Compound; Space group; Method; C11 [GPa]; C12 [GPa]; C13 [GPa]; C33 [GPa]; C44 [GPa]
BaSiN2; I-42d, tetragonal; PET-MAD-S 1.6 (machine-learned potential); 272.2; 70.30; 121.5; 153.2; -1170
AgScS2; P-4m2; MACE-MPA-0+D3(BJ) (machine-learned potential); 84.51; 49.67; 53.56; 54.61; -27.13